Computed values

Formula, Space group, Method, Calculated E_gap [eV]
Cd3O2Cl2, P2_1/c, DFT-HSE06, 2.68
Ag2LiPO4, I-4, DFT-HSE06, 2.79